formula; space group; system; theory; remark; result
ZnCl2 + SiH2I2 → ZnClI + SiH2ClI (gas-phase ligand exchange); -; -; ωB97M-V//ωB97X-D3(BJ); -; "Eckart κ(T) for the highest transition state at T = 100 °C 1; Eckart κ(T) for the highest transition state at T = 200 °C 1; Eckart κ(T) for the highest transition state at T = 300 °C 1; Eckart κ(T) for the highest transition state at T = 400 °C 1"
amorphous Ga-Zn oxide (Ga:Zn = 2:1); -; "O atom (of a hydroxyl; neighbours Ga at 1.89 Å (which has 4 O), Ga at 1.89 Å (4 O); H at 1.048 Å; 1.05 Å from the defect) at interstitial H (charge +1; as a hydroxyl; nearest metals Ga at 2.2 Å, Ga at 2.3 Å, Ga at 2.6 Å, Ga at 2.8 Å and Ga at 3.4 Å), 1 eV broadening, energy scale calibrated to ZnO's measured peak"; r²SCAN with a full core hole; "such values missed their lab check; a learned potential made the glass"; "E_onset (O K-edge, σ = 0.25 Mb) 533.79 eV; spectral centroid Ec of the oxygen K-edge absorption in the range 528 to 548 eV 539.72 eV; O K-edge XANES peak energy (peak 1 of 2) 538.4 eV; hν at the 2nd of 2 O K-edge absorption maxima 540.0 eV"
TiSi2; Cmcm; Ni on Si's site, the lowest of the inequivalent sites; r2SCAN; not checked against measurements; dissolution energy of Ni with elemental bulk Ni and Si as reference states -0.57 eV
reaction MoO2(acac)2* → MoO2(CH3C(O)CHC(CH2)O)(acac)* + H* on Mo(321) precovered with 7.8 H per nm²; -; 1.67 nm² cell, acac: acetylacetonate; rev-vdW-DF2; "the barrier may be far too high, as the path may not begin at the reactant's lowest pose; further bonds break past the saddle"; "d(C–H) at the transition state for the bond being cleaved 1.47 Å; magnitude of the TS imaginary frequency with the slab atoms held fixed 903 cm^-1; net Bader charge of the adsorbate at the transition state -3.20 e; zero-point energy correction to the forward activation energy -0.13 eV"
monoclinic HfO2; P21/c; Sn on Hf's site next to Y on Hf's site, charge -1, atom: Y with 7 O at 2.17 to 2.37 Å, part of the defect; PBEsol ΔSCF on r²SCAN geometries; such values missed their lab check, which had only other elements; Y 3d core-level shift with respect to Y_Hf in the -1 charge state 0.09 eV
(101)-oriented alpha-cristobalite SiO2 with a silanol number of 4.9 OH/nm2 (all single silanols); -; "reaction Zr-O-H* + GaMe3 → Zr-O-GaMe2* + CH4 (next cycle's ligand exchange; following O-H* + ZrCl4 → O-ZrCl3* + HCl and then O-ZrCl3* + H2O → O-ZrCl2(OH)* + HCl and then O-ZrCl2(OH)* + H2O → O-ZrCl(OH)2* + HCl and then O-ZrCl(OH)2* + H2O → O-Zr(OH)3* + HCl; the grafted Zr is bonded to one O and one OH of the surface), 1.63 nm² cell"; r²SCAN+rVV10; -; "slab HOMO energy vs. vacuum after reaction (any gas-phase product removed) -6.70 eV; slab ε_LUMO referenced to the vacuum level (after the step, any evolved gas removed) -1.62 eV; Δμ⊥ per cell after the step vs. the surface before it (positive outward, any gas product removed) -0.27 e Å"
amorphous In-Ga-Zn-O (In:Ga:Zn = 4:1:1); -; "O atom (bonded to 3 In and 1 Ga; 3.27 Å from the defect) at an O vacancy (charge 0; the missing O was bonded to 3 In and 1 Zn; nearest metals In at 1.9 Å, In at 2.2 Å, Zn at 2.5 Å, In at 2.6 Å and Ga at 3.2 Å)"; r2SCAN; "such values missed their lab check; a learned potential made the glass; the sign means little, as η is near 1"; "¹⁷O quadrupolar coupling constant C_Q -2.07 MHz; quadrupolar asymmetry 0.94"
formation of Si(OH)3(CH2OH) and SiH3(OH) from H2O and Si(OH)2(CH2OH)(OSiH3) in aqueous solution; -; undissociated molecules at 1 mol/L in pure water, no explicit solvent; DLPNO-CCSD(T)/CBS//B3LYP-D4 plus ωB97M-V/SMD solvation; checked against only a few measurements; G(products) − G(reactants) at 25 °C 8.3 kJ mol⁻¹
zinc-blende aluminum arsenide; F-43m; V(As)–Be(Al) center, charge 0, C3v symmetry, local vibrational mode: the 2nd highest of 2, in a phonon gap; r2SCAN; its lab check passed, but had no case like this; "harmonic vibrational wavenumber 289 cm^-1; harmonic vibrational frequency (64-site supercell, single k-point) 282 cm^-1"
Ni2Al3; P-3m1; vacancy-assisted rhenium migration, on Al's site, paired with a vacancy of Al; PBEsol on r²SCAN geometries; "not checked against measurements; the host rearranges differently round the pair and the lone vacancy; in the lowest pair an atom of Ni has filled the Al vacancy and left its own site empty"; vacancy–solute binding energy, positive for attraction 0.48 eV
adsorbed H2O2 on rutile SnO2(110) after fluorination to 4.7 terminal plus 4.7 bridging F per nm²; -; coverage 0.78 per nm², intact; r²SCAN+rVV10; the gap nearly closes, so it's sensitive to the cell and method; "closest H···F hydrogen-bonding contact, adsorbate O-H as donor 1.75 Å; largest change in O–O bond distance upon adsorption -0.028 Å; largest adsorption-induced change in O-H bond length 0.015 Å"
single magnesium adatom supported on monolayer PtSe2 in the 1T phase; -; -; HSE06//r²SCAN+rVV10; the same calculation in r2SCAN+rVV10 missed its lab check on barriers; surface migration energy by the hopping mechanism, easiest direction 0.218 eV
NiAl; Pm-3m; Ti-O pair (Ti on Al's site and O off-centre on a vacant Ni site), CsCl type structure, 108-site supercell, 1.97 Å apart, on lattice sites 2.48 Å apart, sharing 3 host neighbours, O beside 3 Al and 1 Ni; r2SCAN; -; "relaxation volume change ΔV_rel on pairing -0.2 Å3; max. displacement of a matrix atom 0.30 Å; net Bader charge of titanium 1.47 e; shortest Ti-Ni interatomic distance 2.51 Å; distance of the titanium atom from its nominal lattice position 0.11 Å; net Bader charge of oxygen -1.58 e"
clean Cu(111) surface after addition of 6.1 F/nm²; -; recoil ejection of CuF from the surface, kick along the outward normal to the group CuF as a whole with ligands that it shared with its neighbours, which has 9 Cu-Cu and 2 F-Cu bonds to the surface and whose Cu lies 1.44 Å below the highest atom, 0.66 nm² cell at 0 K; r2SCAN; -; "mean length of the Cu-Cu bonds anchoring it to the surface, before the kick 2.52 Å; mean F-Cu bond length between it and the substrate before the kick 2.07 Å; intragroup Cu-F bond length before the kick 2.07 Å; Q_Bader(group) before recoil -0.49 e; Bader charge on the kicked Cu atom before the kick 0.20 e; average net atomic charge (Bader) per Cu atom bonded to it before the recoil is applied 0.14 e"
amorphous In-Ga-Zn-O (In:Ga:Zn = 5:1:6); -; random O atom, defect-free; LAK with a full core hole on r²SCAN geometries; "such values missed their lab check; a learned potential made the glass"; "mean O K-edge absorption centroid energy of the 10 O atoms bonded to 3 In and 1 Zn (window 528–548 eV, broadening 1 eV, energy scale calibrated to the measured peak of ZnO) 538.27 eV; centroid of the O K-edge X-ray absorption spectrum between 528 and 548 eV, broadened by 1 eV, aligned to the experimental peak of ZnO and averaged over the 3 sites where O is coordinated by 4 In 538.33 eV; O K-edge XAS centroid (528–548 eV, 1 eV broadening, calibrated to the measured ZnO peak, averaged over the 5 O sites bonded to 1 In, 1 Ga and 2 Zn) 538.48 eV; mean O K-edge absorption centroid energy of the 3 O atoms bonded to 1 In and 2 Zn (window 528–548 eV, broadening 1 eV, energy scale calibrated to the measured peak of ZnO) 538.36 eV; mean O K-edge absorption centroid energy of the 7 O atoms bonded to 1 In and 3 Zn (window 528–548 eV, broadening 1 eV, energy scale calibrated to the measured peak of ZnO) 538.53 eV; centroid of the O K-edge X-ray absorption spectrum between 528 and 548 eV, broadened by 1 eV, aligned to the experimental peak of ZnO and averaged over the 3 sites where O is coordinated by 4 Zn 538.55 eV"
amorphous In-Ga oxide (In:Ga = 1:1); -; "Ga atom (bonded to 6 O; 3.08 Å from the defect) at interstitial H (charge -1; as a hydroxyl; nearest metals Ga at 2.5 Å, In at 2.5 Å, In at 2.7 Å, In at 2.7 Å and In at 2.8 Å)"; LAK on r²SCAN geometries; "such values missed their lab check; a learned potential made the glass; it may ionize in a larger cell; metals trap two of the electrons, and in HSE06 such forms are almost never as stable as charge +1; includes a lasting rearrangement of the glass"; quadrupole interaction constant C_Q of the ⁷¹Ga nucleus -12.7 MHz
hafnium nitride; Fm-3m; one I atom captured by the N monovacancy, I next to 6 Hf and 12 N, including the vacancy's formation, I taken from I2 gas, removed N referred to the pure element; r²SCAN+rVV10 on rescaled r²SCAN geometries; "not checked against measurements; the small cell strains the trapped impurity, raising its energy"; "dissolution energy neglecting zero-point vibrations 11.79 eV; ZPE-corrected solution energy (ZPE from r2SCAN) 11.82 eV"
protolytic elimination of CH4 from Ta(CH3O)2(CH3)Cl2 + CH3OH to form Ta(CH3O)3Cl2 in the gas phase; -; -; ωB97X-D3(BJ); -; "Ta–C interatomic distance for the bond that reacts in the first reactant 2.13 Å; Mayer's bond order for the reacting tantalum-carbon bond in the first-listed reactant 1.10; atomic charge of Ta in the first reactant from Hirshfeld population analysis 0.71 e; r(H-O) for the reacting bond of reactant 2 0.96 Å; H–O Mayer bond order in the second reactant (reacting bond) 0.98"
Ni at the (11-24)[1-100] symmetric tilt grain boundary in hcp Ru; -; substituting for Ru, 1.55 solute atoms per nm²; r2SCAN; -; "nearest-neighbor Ni-Ru distance (shortest) 2.31 Å; Bader-analysis charge state of the nickel solute (negative = electrons gained) -0.02 e; Δδn (normal expansion, relative to clean GB) -0.04 Å"
Rh(acac)(cod) adsorbed on Rh(211) precovered with 5.6 CH3 per nm²; -; 1.78 nm² cell, acac: acetylacetonate, cod: 1,5-cyclooctadiene; rev-vdW-DF2; -; "q_ads (Bader) -0.47 e; adsorption-induced work function change -0.49 eV; wavenumber of the stiffest harmonic adsorbate mode 3094 cm^-1"
GaAs(100) 2×2 reconstruction with one H per surface As dimer; -; etch step *Ga + *AsH + HF(g) + H2O(g) → *Ga-F + *AsH-H + H2O(g) (HF splitting its H-F bond over Ga and AsH, with H2O as the proton's relay), 1.28 nm² cell; HSE06-D3(BJ)//r²SCAN+rVV10; not checked against measurements; "coadsorption energy of the two molecules before reaction (negative = bound) -0.88 eV; ΔE (separated reactants → separated products) 0.08 eV; reaction energy from the separated reactants to the adsorbed products, before desorption -0.15 eV; product desorption energy 0.23 eV"
the gas-phase protolysis SiH3N(CH3)2 + CH3C(O)OH → SiH2(N(CH3)2)(OC(CH3)(O)) + H2; -; -; transition-state theory with Eckart tunneling on ωB97M-V//ωB97X-D3(BJ); this method missed its lab check on rates; "common logarithm of the limiting high-pressure reaction probability per collision at 100 °C -16.7; common logarithm of the limiting high-pressure reaction probability per collision at 200 °C -14.6; common logarithm of the limiting high-pressure reaction probability per collision at 300 °C -13.2; common logarithm of the limiting high-pressure reaction probability per collision at 400 °C -12.2"
1T-ZrS2 monolayer, free-standing, with one top-side S point vacancy and one Cd atom; -; where it lands from above, in a periodic sheet of 47 atoms; r²SCAN+rVV10; the spin state depends on the k-mesh; "HOMO level, with the atom-side vacuum level as zero -5.00 eV; LUMO energy relative to the vacuum level on the atom's side -4.91 eV"
amorphous In-Zn oxide (In:Zn = 5:1); -; "O atom (bonded to 3 In and 1 Zn; 3.18 Å from the defect) at an O vacancy holding two H (charge 0; as two H on metals; the missing O was bonded to 3 In; nearest metals In at 1.8 Å, In at 2.3 Å, In at 2.4 Å, In at 3.1 Å and In at 3.3 Å)"; LAK on r²SCAN geometries; "such values missed their lab check; a learned potential made the glass"; ¹⁷O quadrupolar coupling constant C_Q 2.08 MHz